TiAl (P4/mmm), L10 structure, in uniaxial strain normal to (001), lateral lattice held; DFT-PBEsol (remark: not checked against measurements; in r2SCAN an instability sets in before the peak); ideal strength under uniaxial strain (first maximum of the true stress) 28.1 GPa; engineering tensile strain at peak stress 36 %